According to WC, Bi substituting for Se (next to 3 Mo) in NbMoSe4 in P-6m2 (25% Bi) has a DOS near EF (about ±0.4 eV) of 0.693 states/eV per atom.
According to PBEsol, a neutral Al interstitial in trigonal Ga5AlAs6 in P3m1 (36 atoms/cell) has a maximum atomic displacement in the host lattice of 2.450 Å.
According to r2SCAN, hexagonal ordered Cs0.5Rb0.5NiCl3 in P-6m2 has a ρ_calc of 3.509 g/cm^3, a nearest-neighbor distance averaged over all atoms of 2.638 Å, a lattice constant a of 7.114 Å, a unit-cell parameter c of 5.922 Å, a mean interatomic distance between cesium and its 12 nearest neighbouring atoms of 3.628 Å and a mean interatomic distance between rubidium and its 12 nearest neighbouring atoms of 3.626 Å.
At the HSE06@PBE level, Al substituting for Si (site 2 of 2) in SnGeSi2O8 in P1 (1 in 4) shows a calculated largest energy gap near the Fermi level of 3.976 eV, a calculated gap between the highest occupied and lowest unoccupied levels of 0.904 eV, a total spin magnetic moment of the cell of 1 μ_B and a largest atomic spin magnetic moment of 0.196 μ_B.
At the PBE level, an As-on-Se substitution in orthorhombic AgTlSe in Pnma (1 of 8 replaced) shows a calculated largest energy gap near the Fermi level of 0.438 eV and a calculated gap between the highest occupied and lowest unoccupied levels of 0.000 eV.
At the r²SCAN+D3(BJ) level, a nanosheet of 1T-TiSe2 (2L) shows a nearest-neighbor distance averaged over all atoms of 2.548 Å, a vertical distance between the top and bottom atoms of 9.144 Å and a mean interlayer spacing ⟨d⟩ of 6.090 Å.
According to vdW-DF-cx, As substituting for S (site 2 of 3) in HfSnS3Se in P3m1 (1 in 12) (remark: doubtful) has a total spin magnetic moment of the cell of 0.074 μ_B and a largest atomic spin magnetic moment of 0.023 μ_B.
According to PBEsol, the (11-20) surface of BiP in R3m (6.1 Å film) has a VBM depth below vacuum of 4.60 eV.
At the PBEsol level, trigonal SnTi3O8 in P3m1 shows a mean atomic volume of 25.4 Å3/atom.
According to PBEsol, tetragonal ordered Hf0.5Zr0.5GeO4 in P422 has a mean atomic volume of 10.2 Å3/atom.
At the PBEsol level, ilmenite-type MnNiO3(0001) surface (9.1 Å slab) (remark: not the ground state; doubtful: it includes the strain energy of another functional's geometry) shows a surface energy per unit area of 1.03 J/m².
According to PBEsol, NbWGe2Si2 in C2/m has a mean atomic volume of 14.7 Å3/atom.
According to HSE06, rhombohedral Sb2S3 in R-3m has a calculated Eg (direct) of 0.555 eV. Experimentally, Sb2S3 (Pnma) has a smallest direct gap of 1.72 eV (single crystal, optical absorption).
At the HSE06 level, rhombohedral ScIn3O6 in R3 shows a calculated electronic band gap of 3.90 eV.
According to PBEsol, monoclinic Li3Cu2O4 in C2/m has a DOS near EF (about ±0.4 eV) of 0.296 states/eV per atom, a degree of spin polarisation around EF of 46.80 % and a largest atomic spin magnetic moment of 0.253 μ_B.
At the LDA level, hexagonal Sc2Pb(10-10) surface in P6_3/mmc (4.4 Å slab) shows a DOS near EF (about ±0.2 eV) of 1.566 states/eV per atom.